Computed values

Compound; Symmetry; System; Method; Remark; Electron effective mass [m_0]
Al5PSb4; R3m, rhombohedral; -; HISS; -; 0.20
SrO4Cl2; Ccce, orthorhombic; freestanding sheet, 2 monolayers; PBEsol+D3; -; 0.70
TiSiO4 (titanium orthosilicate); Pmmm, orthorhombic; -; revTPSS; doubtful; 1.09
Al2TeSe4; I4/m, tetragonal; -; MS-B86bl; doubtful; 0.68